Within DFT-PBEsol, WCr10 [C2/m] is found to have a softest optical mode frequency at q = 0 (negative if unstable) of 106.3 cm-1.